hybrid DFT (HSE06) run on CuHgInTe3 (copper mercury indium telluride) (C2221) finished: cell volume per atom = 32 Å^3/atom
r²SCAN+rVV10 run on Hg2ZnIn6P7S2 (Imm2) finished: B0 = 67 GPa
Boltzmann equation in PET-MAD, on a structure that the potential relaxed and DFT didn't run on RbHgAlTe3 (rubidium mercury aluminum telluride) (C2/c), temperature: 300 finished: relative weight of the Wigner coherence term in κ_lat at 300 K (BTE with an ML interatomic potential) = 27.00 %, four-phonon scattering rate normalized to the total rate for heat-carrying phonons at 300 K (BTE with MLP force constants) = 18.0 %, κ-weighted median phonon MFP (MLIP, BTE, 300 K) = 11.0 nm, lattice thermal conductivity along the a axis at 300 K from the Boltzmann transport equation with a machine learning interatomic potential = 0.39 W/m·K, κph,b (300 K, MLIP + BTE) = 0.26 W/m·K, lattice thermal conductivity along the c axis at 300 K (BTE, MLIP) = 0.41 W/m·K
r²SCAN+rVV10 run on Os3Te2Se4 (Pbca) finished: enthalpy of formation = -0.2 eV/atom